First-principles data

compound, space group, functional, remark, energy of mixing from Ge3N4 and Si3N4 in the I-43d structure [meV/atom]
tetragonal ordered Si2.5Ge0.5N4, I-4, PBE, doubtful: it includes the strain energy of another functional's geometry, 4.530